{"formula": "Zn2LuSbSO5", "sg": "P1, triclinic", "xc": "DFT (PBEsol)", "lowest Γ-point phonon frequency excluding acoustic modes (imaginary reported as negative) [cm⁻¹]": 87.82}
{"formula": "Sn2PtCdO6", "sg": "Cmmm, orthorhombic", "case": "under an applied pressure of 1.5 GPa", "xc": "r2SCAN meta-GGA", "lowest Γ-point phonon frequency excluding acoustic modes (imaginary reported as negative) [cm⁻¹]": 66.33}